Simulation summary

Cs$_2$CdO$_2$ [No. 12] | r2SCAN+rVV10 | energy offset between the first and second valence bands 0.00 eV
Rb$_3$Ac$_2$BiS$_6$ [No. 12] | r2SCAN+rVV10 | energy offset between the first and second valence bands 0.16 eV
C$_{15}$H$_{13}$N$_5$O$_2$ [No. 7] | r2SCAN+rVV10 | energy offset between the first and second valence bands 0.00 eV
BaSrAg2P2 [P-3m1] | r2SCAN+rVV10 | energy offset between the first and second valence bands 0.00 eV
IrS$_2$Br [No. 166] | DFT-r2SCAN | energy offset between the first and second valence bands 0.23 eV
Ca$_5$Al$_2$P$_6$ [No. 55] | DFT-r2SCAN | energy offset between the first and second valence bands 0.00 eV
Na$_2$Tl$_3$Br$_5$ [No. 12] | r2SCAN+rVV10 | energy offset between the first and second valence bands 0.22 eV
Cs3Al2As3 [P21/m] | r2SCAN+rVV10 | energy offset between the first and second valence bands 0.02 eV
Cs$_3$LaTm$_2$Se$_6$ [No. 12] | r2SCAN+rVV10 | energy offset between the first and second valence bands 0.00 eV
SrSiF$_6$ [No. 225] | DFT-r2SCAN | energy offset between the first and second valence bands 0.00 eV
G-La$_2$Si$_2$O$_7$ | DFT-r2SCAN | energy offset between the first and second valence bands 0.00 eV
KTlCO$_3$ [No. 15] | DFT-r2SCAN | energy offset between the first and second valence bands 0.00 eV
RbNdW2O8 [C2/c] | DFT-r2SCAN | energy offset between the first and second valence bands 0.00 eV
RbTaMoO$_6$ [No. 74] | DFT-r2SCAN | energy offset between the first and second valence bands 0.00 eV
K$_2$Sr(SeO$_4$)$_2$ [No. 166] | DFT-r2SCAN | energy offset between the first and second valence bands 0.01 eV
C10H14N2O6 [C2] | r2SCAN+rVV10 | energy offset between the first and second valence bands 0.19 eV
Sb2(HPO3)3 [P-1] | DFT-r2SCAN | energy offset between the first and second valence bands 0.21 eV
CaYCuTe$_3$ [No. 11] | r2SCAN+rVV10 | energy offset between the first and second valence bands 0.16 eV
W$_3$MoSe$_2$S$_6$ [No. 187] | r2SCAN+rVV10 | energy offset between the first and second valence bands 0.05 eV
MgH$_2$ [No. 61] | DFT-r2SCAN | energy offset between the first and second valence bands 0.00 eV
C$_{17}$H$_{16}$O$_3$ [No. 4] | r2SCAN+rVV10 | energy offset between the first and second valence bands 0.00 eV
Sr(OH)I [No. 12] | DFT-r2SCAN | energy offset between the first and second valence bands 0.08 eV
Na2ThP2 [P-3m1] | DFT-r2SCAN | energy offset between the first and second valence bands 0.00 eV
(N$_2$H$_5$)$_4$(P$_4$O$_{12}$) [No. 2] | r2SCAN+rVV10 | energy offset between the first and second valence bands 0.07 eV